Computed values

| compound | space group | case | method | remark | avg. 1NN radial relaxation around the defect (+ outward, − inward) [Å] | maximum host-atom displacement [Å] |
|---|---|---|---|---|---|---|
| Al6 As3 N2 P1 | P31m | neutral antisite Al on the As sublattice (Al_As), cell size N_atoms = 36 | r2SCAN | - | 0.029 | 0.405 |
| Mo1 Si8 Ti3 | C222 | neutral missing Si atom (v_Si) (next to 5 Si and 5 Ti), cell size N_atoms = 36 | PBEsol | - | -0.040 | 0.141 |
| F2 Lu1 Se2 Y1 | R-3m | neutral missing Lu atom (v_Lu), cell size N_atoms = 24 | PBE | - | 0.050 | 0.068 |
| Al6 Cu5 Rh1 | Pmmm | neutral antisite Rh on the Cu sublattice (Rh_Cu) (next to 8 Al, 5 Cu and 1 Rh), cell size N_atoms = 24 | PBEsol | - | 0.004 | 0.038 |
| Pb1 S1 Se1 Sn1 | R3m | neutral antisite S on the Sn sublattice (S_Sn), cell size N_atoms = 28 | PBEsol | - | 0.209 | 0.718 |
| K1 O3 Pd2 | R-3m | neutral missing K atom (v_K), cell size N_atoms = 24 | PBEsol | - | 0.049 | 0.063 |
| Co1 Hf3 Hg2 Y3 | Amm2 | neutral antisite Co on the Hg sublattice (Co_Hg), cell size N_atoms = 27 | PBEsol | - | -0.104 | 0.317 |
| In4Te3 | R-3m | neutral In vacancy (next to 6 Te), 28-atom cell | r2SCAN | - | 0.018 | 0.196 |
| rock-salt RbH | Fm-3m | neutral H vacancy, 32-atom cell | PBEsol | - | 0.104 | 0.104 |
| ordered Sn0.125Si0.375Ge0.5 | P3m1 | neutral missing Si atom (v_Si) (site 1 of 3), cell size N_atoms = 32 | PBEsol | - | -0.143 | 0.549 |
| Ti4CN3 | Pm-3m | neutral Ti vacancy (next to 2 C and 4 N), 32-atom cell | PBEsol | - | 0.044 | 0.071 |
| Cd1 Pb1 Te2 | R-3m | neutral antisite Pb on the Cd sublattice (Pb_Cd), cell size N_atoms = 28 | PBEsol | - | 0.135 | 0.145 |
| ordered AlP0.5Sb0.5 | P-4m2 | neutral missing P atom (v_P), cell size N_atoms = 32 | PBEsol | - | -0.272 | 0.514 |
| ordered Mg0.5Zn0.5O | R-3m | neutral missing O atom (v_O), -3% biaxial strain in the (0001) plane (cubic {111}), 28-atom supercell | PBEsol | - | -0.077 | 0.231 |
| CuPt-ordered In0.5Ga0.5As | R3m | neutral antisite As on the Ga sublattice (As_Ga), cell size N_atoms = 28 | r2SCAN | - | 0.120 | 0.178 |
| ordered Ga0.25Sc0.75N | P-43m | neutral missing Sc atom (v_Sc), cell size N_atoms = 32 | PBEsol | - | 0.251 | 0.278 |
| CsH2PO4 | P21/m | neutral Cs vacancy, 32-atom cell | r2SCAN | doubtful: the cell's symmetry or starting geometry may have kept it from a lower structure | -0.026 | 0.247 |
| spinel CdIn2O4 | - | neutral missing Cd atom (v_Cd), cell size N_atoms = 28 | r2SCAN | - | 0.114 | 0.127 |
| beta-Ga2Se3 | Cc | neutral Se vacancy (site 3 of 3), 30-atom cell | PBE | - | -0.084 | 0.735 |
| Fe5 Mn3 | Im-3m | neutral missing Fe atom (v_Fe) (next to 8 Fe), cell size N_atoms = 32 | PBEsol | - | -0.065 | 0.065 |
| ordered Ni2Ge0.25Si0.75 | Pm | neutral missing Ni atom (v_Ni) (site 6 of 8), cell size N_atoms = 24 | PBEsol | - | -0.034 | 0.162 |
| Fe1 Mn2 S1 Se2 | P3m1 | neutral antisite Mn on the S sublattice (Mn_S), cell size N_atoms = 24 | PBEsol | - | -0.060 | 0.507 |
| Mo1 S1 Se3 Ta1 | P3m1 | neutral antisite Se on the S sublattice (Se_S), cell size N_atoms = 24 | PBE+D3(BJ) | - | 0.063 | 0.068 |
| InGa2As3 | Cm | neutral As vacancy (next to 3 Ga and 1 In), 30-atom cell | LDA | - | -0.236 | 0.987 |
| Br6 Cs1 Rb1 Sn1 | F-43m | neutral missing Sn atom (v_Sn), cell size N_atoms = 36 | PBEsol | - | -0.133 | 0.759 |
| orthorhombic InS | - | neutral missing In atom (v_In), cell size N_atoms = 32 | PBEsol | - | 0.185 | 0.464 |
| O8 Ti3 W1 | Cmmm | neutral missing Ti atom (v_Ti) (site 1 of 2), cell size N_atoms = 24 | PBE | - | 0.165 | 0.217 |
| ordered Hf0.5Ti0.5N | P4/mmm | neutral missing Hf atom (v_Hf), cell size N_atoms = 32 | r2SCAN | - | 0.031 | 0.117 |
| Mo1 N2 Ti1 | Pmm2 | neutral missing N atom (v_N) (next to 4 Mo and 2 Ti), cell size N_atoms = 32 | r2SCAN | - | 0.016 | 0.041 |
| ordered TiSi0.5Ge0.5 | C2/m | neutral missing Ge atom (v_Ge), cell size N_atoms = 28 | r2SCAN | doubtful: the cell's symmetry or starting geometry may have kept it from a lower structure | -0.041 | 0.210 |
| HfRh3 | Pm-3m | neutral Hf vacancy, 32-atom cell | PBE | - | -0.059 | 0.059 |
| Al3 As2 Sb1 | Cm | neutral antisite Al on the Sb sublattice (Al_Sb), cell size N_atoms = 30 | PBE | - | -0.099 | 0.386 |